- (010)-oriented orthorhombic FeAsCl surface (space group #31), film thickness 22.9 Å: PET-MAD-S 1.6 (machine-learned potential) γ_surf 1.8 J/m^2
- (0001)-oriented hexagonal SnCu3 surface (space group #194), film thickness 8.6 Å: DFT (PBE) γ_surf 0.9 J/m^2
- (111)-oriented cubic ordered Mg0.25Cd0.75 surface (space group #221), film thickness 10.3 Å: PBE+D3(BJ) (remark: doubtful: it includes the strain energy of another functional's geometry) γ_surf 0.8 J/m^2
- RbGaF4 (space group I-4m2), (100) surface, 14.8 Å film: DFT (PBE) (remark: doubtful: it includes the strain energy of another functional's geometry) γ_surf 0.0 J/m^2
- (100)-oriented tetragonal Ni2FeMn surface (space group #119), film thickness 5.2 Å: PET-OMat-S (machine-learned potential) (remark: not the ground state) γ_surf 2.3 J/m^2
- (100)-oriented orthorhombic PtRb2S2 surface (space group #71), film thickness 3.7 Å: PET-MAD-S 1.6 (machine-learned potential) γ_surf 0.7 J/m^2
- (001)-oriented tetragonal GdNaO2 surface (space group #141), film thickness 10.6 Å: SevenNet-l3i5 (machine-learned potential) γ_surf 0.6 J/m^2
- (100)-oriented tetragonal Ga3Zr surface (space group #139), film thickness 3.9 Å: DFT (PBE) γ_surf 1.4 J/m^2
- (100)-oriented orthorhombic ordered PdGe0.5Si0.5 surface (space group #31), film thickness 5.2 Å: DFT (PBE) γ_surf 1.1 J/m^2
- (010)-oriented monoclinic ordered Hf0.5Zr0.5O2 surface (space group #11), film thickness 3.6 Å: DFT (PBEsol) γ_surf 1.0 J/m^2
- Nb3Te4 (space group P63/m), (0001) surface, 3.6 Å film: r2SCAN+rVV10 (remark: doubtful: it includes the strain energy of another functional's geometry) γ_surf 0.6 J/m^2
- SrCu2As2 (space group I4/mmm), (100) surface, 8.3 Å film: DFT (PBEsol) γ_surf 0.9 J/m^2
- (010)-oriented orthorhombic Ta2O5 surface (space group #65), film thickness 13.0 Å: MACE-MPA-0 (machine-learned potential) γ_surf 0.7 J/m^2
- (10-10)-oriented NiAs-type VP surface, film thickness 10.7 Å: DFT (PBEsol) γ_surf 1.9 J/m^2
- (010)-oriented monoclinic ordered Sn0.5Ge0.5Te surface (space group #8), film thickness 6.5 Å: DFT (PBEsol) γ_surf 0.4 J/m^2
- (10-11)-oriented alpha-Ga2O3 surface, film thickness 8.4 Å: MACE-MPA-0+D3(BJ) (machine-learned potential) γ_surf 1.6 J/m^2
- (110)-oriented tetragonal Nb2TaTiC4 surface (space group #99), film thickness 4.4 Å: DFT (PBEsol) γ_surf 2.0 J/m^2
- (001)-oriented CrB-type CaSi surface, film thickness 13.5 Å: rVV10 (remark: doubtful: it includes the strain energy of another functional's geometry) γ_surf 0.8 J/m^2
- (0001)-oriented hcp Pb surface (space group #194), film thickness 8.7 Å: DFT (PBEsol) γ_surf 0.4 J/m^2; vs measured: Pb (Fm-3m): mean surface energy = 0.56 J/m² (generally measured just below the melting point)
- Ca2Y2CAs2 (space group P-6m2), (11-20) surface, 4.2 Å film: PET-OMat-S (machine-learned potential) γ_surf 0.6 J/m^2
- (100)-oriented orthorhombic CaSb2 surface (space group #63), film thickness 9.1 Å: DFT (PBE) (remark: doubtful: it includes the strain energy of another functional's geometry) γ_surf 0.6 J/m^2
- (010)-oriented beta-Ag2Te surface, film thickness 4.5 Å: PET-MAD-S 1.6 (machine-learned potential) γ_surf 0.3 J/m^2
- (111)-oriented beta-Co surface, film thickness 10.0 Å: MEAM (force field) γ_surf 2.1 J/m^2; vs measured: Co (Fm-3m): mean surface energy = 2.282 J/m² (high temperature, near melting point)
- TaNbSb2 (space group Imm2), (010) surface, 5.6 Å film: DFT (PBE) (remark: doubtful: it includes the strain energy of another functional's geometry) γ_surf 1.6 J/m^2
- (11-20)-oriented trigonal ordered In0.5Al0.5P0.5Sb0.5 surface (space group #156), film thickness 8.5 Å: r2SCAN+D3(BJ) (remark: doubtful: it includes the strain energy of another functional's geometry) γ_surf 0.4 J/m^2
- (010)-oriented monoclinic VLi2O3 surface (space group #9), film thickness 12.7 Å: DFT (PBE) γ_surf 0.8 J/m^2
- (100)-oriented monoclinic WTa surface (space group #12), film thickness 11.2 Å: MACE-MPA-0 (machine-learned potential) γ_surf 3.3 J/m^2
- (0001)-oriented hexagonal Ga3Y surface (space group #194), film thickness 6.8 Å: PET-MAD-S 1.6 (machine-learned potential) γ_surf 0.9 J/m^2
- (010)-oriented monoclinic ordered Ga0.75Al0.25N surface (space group #8), film thickness 6.4 Å: DFT (PBE) γ_surf 1.8 J/m^2
- wilkmanite (Ni3Se4) (space group C2/m), (001) surface, 5.3 Å film: DFT (PBEsol) γ_surf 0.8 J/m^2
- (111)-oriented vacancy-ordered double perovskite Cs2TeCl6 surface, film thickness 12.5 Å: DFT (PBE) γ_surf 0.0 J/m^2
- (110)-oriented cubic ordered LiMg0.5Cd0.5 surface (space group #225), film thickness 7.1 Å: DFT (PBE) γ_surf 0.7 J/m^2